Computed values

bilayer of GaSe-type GaInS2 (S-In-Ga-S from the bottom) on ZrS2 midway between AbC AbbA and AbC BccB stacking, sites labeled bottom to top, uppercase for anions and lowercase for cations, strained to the same lattice parameter | r2SCAN+rVV10 (remark: not checked against measurements) | energy relative to AbC AbbA stacking 17.71 meV per unit cell | van der Waals gap (distance between facing atomic planes) 3.167 Å | potential step (top vacuum minus bottom vacuum) 439.3 mV